Simulation summary

| formula | symmetry | theory | bulk modulus [GPa] |
|---|---|---|---|
| Cu4 Mg1 Nb1 | F4̄3m | SevenNet-l3i5 (machine-learned potential) | 127 |